First-principles data

InF3 (01-12), reaction In(NMe3)* + NMe3(g) → In(NMe3)2* at a top In atom (originally bonded to 6 F), 1.17 nm² surface cell | ωB97M-V//r2SCAN+rVV10 (remark: not checked against measurements; a state may be metastable) | reaction energy for uptake of the ligand 0.20 eV
α-AlF3(01-12) at its sixfold-coordinated site, reaction Al* + F* + CH3COOH(g) → Al(CH3COO)* + HF(g) at a top Al atom (originally bonded to 6 F), 1.92 nm² surface cell | HSE06-D3(BJ)//r2SCAN+rVV10 (remark: not checked against measurements) | reaction energy for uptake of the ligand -1.21 eV